| compound | space group | case | method | strain energy Es [meV atom⁻¹] | mean in-plane stress (negative in compression) [GPa] |
|---|---|---|---|---|---|
| LaHfNbO6 | P-31c, No. 163 | ε_biax = -0.5% in the (0001) plane | SevenNet-l3i5+D3(BJ) (machine-learned potential) | 0.600 | -1.345 |
| B3N2P | Imm2, No. 44 | +3.6% (100) biaxial strain, out-of-plane dimension fixed | AM05 | 43.12 | 23.60 |